Simulation summary

1. the reaction CH3NH2* → CH3NH* + H* on Mo(111): RPBE//rev-vdW-DF2 energy barrier for the surface reaction from the adsorbed initial state 0.97 eV, E_TS − E(gas-phase reactant) 0.25 eV
2. Sn-doped Si₃Ge (P-4m2, 1.5×10²¹ cm⁻³, 12.5% of Ge sites substituted), ordered alloy, periodic array of neutral dopants, at the undoped r2SCAN lattice, no spin-orbit coupling: HSE06 on r²SCAN geometries (remark: not checked against measurements) energy of the conduction valley at 0.33 of the way from Γ to Z relative to the band edge (undoped host) 0.180 eV, change on doping in the energy of the conduction valley at 0.33 of the way from Γ to Z relative to the band edge 0.023 eV
3. reduced-density amorphous InGaZnO₄ (ρ = 5.24 g cm⁻³), In atom (neighbours O at 2.06, 2.07, 2.09 and 2.30 Å; H at 1.80 Å; nearest metal Zn at 2.98 Å; 1.8 Å from the defect) at an O vacancy holding one H (charge +1; as H on metal; the missing O was bonded to 2 In and 2 Zn; nearest metals In at 2.0 Å, Zn at 2.2 Å, In at 2.2 Å, Zn at 2.3 Å and Ga at 3.4 Å): r²SCAN ΔSCF (remark: not checked against measurements; a learned potential made the glass; without the cell's charged background, about 0.2 eV higher per unit of positive charge) In 3d BE shift vs. mean In BE of the defect-free film -0.05 eV
4. amorphous SiO2 with 4.1 OH per nm², reaction O-H* + SiHCl3 → O-SiHCl2* + HCl, 1.45 nm² cell: optB88-vdW//r²SCAN+rVV10 (remark: not checked against measurements; one patch of a glass that a learned potential made; the reference surface relaxed to a lower form; the slab has a lower form) reaction energy from the separated reactants to the adsorbed products -0.78 eV, reaction energy between isolated reactants and isolated products -0.37 eV, energy of desorption of the volatile product 0.41 eV
5. bare amorphous HfO2, reaction Hf(OCH3)3* + CH3OH(g) → Hf(OCH3)4* + H* (on O) at a top Hf atom (originally bonded to 5 O), 1.19 nm² cell: HSE06-D3(BJ)//r²SCAN+rVV10 (remark: not checked against measurements; a state may be metastable; one patch of a glass that a learned potential made) ΔE_rxn for the ligand-uptake step -0.59 eV
6. HZO (space group Cmmm, orthorhombic), Cuᵢ defect: r²SCAN with HSE06 band edges (remark: a lower state may be missing; less sure for a partly filled d or f shell; the host's gap may be too narrow) transition level ε(3+/2+) measured from the VBM 0.85 eV, transition level ε(3+/2+) measured down from the CBM 4.44 eV, transition level ε(2+/+) measured from the VBM 2.18 eV, transition level ε(2+/+) measured down from the CBM 3.12 eV
7. acetic acid attack in water that cleaves the In–P bond of an In(OH)₂(H₂O)-PH₂ cluster used to model InP, 3 further explicit waters, etchant at 1 mol/L, a path on which the metal first binds the new group: ωB97M-V/SMD//B3LYP-D4 (remark: this method missed its lab check; includes the metal's uptake of water; the metal may hold too few waters) E_el(reactant complex) − E_el(separated reactants) -81.8 kJ mol⁻¹, electronic energy of the first transition state relative to the separated reactants (2 In-O bonds form) -37.9 kJ/mol, electronic energy ΔE of intermediate 1 (bond unbroken, new ligand other than H₂O on the metal centre) with respect to the free reactants -108.2 kJ mol⁻¹, electronic energy ΔE of the second TS (transfer of 3 H) measured from the separated reactants 5.2 kJ mol⁻¹, electronic energy of the second reaction intermediate referenced to the free reactants (before bond cleavage, metal bearing a new non-water ligand) -67.1 kJ mol⁻¹, relative electronic energy of TS3 (In-O scission, separated reactants set to zero) -52.1 kJ mol⁻¹
8. otherwise H-covered Si(001)-2×1, reaction GeH4(g) → GeH3* + H* (dissociative adsorption) at neighbouring atoms of two dimers in one row (bare Si and bare Si), 2.36 nm² cell: RPBE//r²SCAN+rVV10 (remark: not checked against measurements) E_ads before reaction (negative = bound) -0.01 eV, ΔE_rxn from the separated reactants to the product -2.19 eV